Simulation summary

When the point defect Ir(Co) (site 1 of 2) in Co2LaY in C2 (1/14 substitution) is calculated with PBEsol (remark: doubtful: it relaxed to a cell whose proportions differ from the given one's by over 8%), the energy of substitution is -1.15 eV.